Simulation summary

formula; space group; functional; a [angstrom]; lattice parameter c [angstrom]
NbCo; P6₃/mmc; DFT-r2SCAN; 5.005; 7.701